Computed values

Calculations on the (010) surface of brookite TiO2 in Pbca (13.8 Å film) with PBEsol yield a theoretical band gap of 2.31 eV. As measured, bulk TiO2 (brookite, Pbca) has a band gap of 3.23 eV.
Calculations on NbBiTe4 (110) in Imma (5.7 Å thick layer) with HSE06 yield a theoretical band gap of 0.41 eV.